Computed values

## FeAuZn (space group P4/nmm), (101) surface, 11.3 Å film
DFT-r2SCAN results
mean density of states in a window of roughly ±0.2 eV centred on E_F: 0.480 states/eV per atom
largest on-site spin moment: 3.121 μ_B

## NbW4S5Se5 (space group Cm), sheet, 1 layer
rVV10 results
remark: doubtful: the average over energy may be far from the value at the Fermi level itself, and can even change the other way
mean density of states in a window of roughly ±0.2 eV centred on E_F: 0.321 states/eV per atom

## (10-10)-oriented Sc2Au3In surface (space group No. 164), 4.1 Å film
DFT-PBEsol results
mean density of states in a window of roughly ±0.2 eV centred on E_F: 0.960 states/eV per atom

## (10-10)-oriented Ti2Sn surface (space group No. 194), 12.2 Å film
DFT-PBEsol results
remark: doubtful
mean density of states in a window of roughly ±0.2 eV centred on E_F: 1.097 states/eV per atom

## Ti3MoAl2 (space group P-3m1), (10-10) surface, 15.4 Å film
DFT-PBEsol results
mean density of states in a window of roughly ±0.2 eV centred on E_F: 0.676 states/eV per atom

## MgIn2As2, (10-10) slab, about 10 Å thick (on the ordered crystal's own axes), with Ga for the outermost In
WC results
remark: doubtful
mean density of states in a window of roughly ±0.2 eV centred on E_F: 0.579 states/eV per atom

## (10-10)-oriented Ca2VIr3 surface (space group No. 194), 14.2 Å film
vdW-DF-cx results
mean density of states in a window of roughly ±0.2 eV centred on E_F: 0.680 states/eV per atom

## PtAuAg2 (space group No. 25)
DFT-r2SCAN results
mean density of states in a window of roughly ±0.2 eV centred on E_F: 0.321 states/eV per atom
average electron speed at the Fermi level: 8.673 10⁵ m/s

## Mg3RhCu2In3 (space group P-62m)
DFT-HSE06 results
remark: doubtful
mean density of states in a window of roughly ±0.2 eV centred on E_F: 0.326 states/eV per atom

## (100)-oriented Nb2Ir2In surface (space group No. 127), 7.7 Å film
DFT-PBEsol results
mean density of states in a window of roughly ±0.2 eV centred on E_F: 0.885 states/eV per atom

## Mg2PtPd3 (space group Cmmm), (100) surface, 6.0 Å film
r²SCAN+SOC results
mean density of states in a window of roughly ±0.2 eV centred on E_F: 0.642 states/eV per atom

## (110)-oriented Au4Al3 surface (space group No. 139), 7.3 Å film
SCAN+rVV10 results
remark: doubtful
mean density of states in a window of roughly ±0.2 eV centred on E_F: 0.324 states/eV per atom

## (010)-oriented Ni2Zr3Ge4 surface (space group No. 12), 8.0 Å film
DFT-HSE06 results
mean density of states in a window of roughly ±0.2 eV centred on E_F: 0.302 states/eV per atom

## (11-20)-oriented Co3PtPd surface (space group No. 160), 9.2 Å film
DFT-PBEsol results
mean density of states in a window of roughly ±0.2 eV centred on E_F: 1.098 states/eV per atom
spin polarization around the Fermi energy: -65.64 %
largest on-site spin moment: 2.058 μ_B

## CoGa2 (space group Cmcm), (010) surface, 12.6 Å film
MS-PBEl results
mean density of states in a window of roughly ±0.2 eV centred on E_F: 0.379 states/eV per atom

## (110)-oriented TaNb2Al surface (space group No. 123), 11.9 Å film
DFT (LDA) results
mean density of states in a window of roughly ±0.2 eV centred on E_F: 0.975 states/eV per atom

## Sr3In4Ge2 (space group No. 12)
WC results
mean density of states in a window of roughly ±0.2 eV centred on E_F: 0.262 states/eV per atom

## (111)-oriented Co3Pd surface (space group No. 221), 4.1 Å film
v2-sregTM results
mean density of states in a window of roughly ±0.2 eV centred on E_F: 0.995 states/eV per atom
spin polarization around the Fermi energy: -70.07 %
largest on-site spin moment: 1.914 μ_B

## Fe2Co3Pt4 (space group C2/m), (001) surface, 15.0 Å film
DFT (LDA) results
mean density of states in a window of roughly ±0.2 eV centred on E_F: 1.120 states/eV per atom
spin polarization around the Fermi energy: -56.52 %
largest on-site spin moment: 2.816 μ_B

## (100)-oriented VGe2 surface (space group No. 139), 9.7 Å film
DFT-PBEsol results
mean density of states in a window of roughly ±0.2 eV centred on E_F: 0.615 states/eV per atom

## (10-11)-oriented NbMo6 surface (space group No. 166), 7.6 Å film
SCAN+rVV10 results
mean density of states in a window of roughly ±0.2 eV centred on E_F: 0.906 states/eV per atom

## (110)-oriented Sc5Co4Cu surface (space group No. 123), 6.5 Å film
DFT-PBEsol results
mean density of states in a window of roughly ±0.2 eV centred on E_F: 0.921 states/eV per atom

## Y3Rh2In (space group No. 123)
DFT-PBEsol results
mean density of states in a window of roughly ±0.2 eV centred on E_F: 0.567 states/eV per atom

## BaAu2GaAl (space group P4/nmm)
r²SCAN+SOC results
mean density of states in a window of roughly ±0.2 eV centred on E_F: 0.533 states/eV per atom

## (001)-oriented Pt3Sn4 surface (space group No. 12), 5.4 Å film
HSE12s results
remark: doubtful
mean density of states in a window of roughly ±0.2 eV centred on E_F: 0.523 states/eV per atom

## (10-10)-oriented Fe3As surface (space group No. 194), 13.0 Å film
DFT (LDA) results
mean density of states in a window of roughly ±0.2 eV centred on E_F: 1.000 states/eV per atom
spin polarization around the Fermi energy: -5.00 %
largest on-site spin moment: 2.326 μ_B

## (110)-oriented MgAuIn surface (space group No. 216), 9.1 Å film
DFT-PBEsol results
mean density of states in a window of roughly ±0.2 eV centred on E_F: 0.392 states/eV per atom

## (11-20)-oriented Sc2In2S surface (space group No. 166), 7.0 Å film
DFT-PBEsol results
remark: doubtful
mean density of states in a window of roughly ±0.2 eV centred on E_F: 0.674 states/eV per atom

## Hf3NbCN2 (space group Imm2), (010) surface, 6.8 Å film
DFT-r2SCAN results
mean density of states in a window of roughly ±0.2 eV centred on E_F: 0.373 states/eV per atom

## Y2PdGe (space group No. 11)
HSEsol results
mean density of states in a window of roughly ±0.2 eV centred on E_F: 0.163 states/eV per atom

## WMoVSe6 (space group No. 8)
DFT-r2SCAN results
mean density of states in a window of roughly ±0.2 eV centred on E_F: 0.115 states/eV per atom
spin polarization around the Fermi energy: -53.30 %
largest on-site spin moment: 0.913 μ_B

## (110)-oriented Zr4CrZn3 surface (space group No. 123), 9.3 Å film
DFT-PBEsol results
mean density of states in a window of roughly ±0.2 eV centred on E_F: 0.929 states/eV per atom
spin polarization around the Fermi energy: -16.92 %
largest on-site spin moment: 2.054 μ_B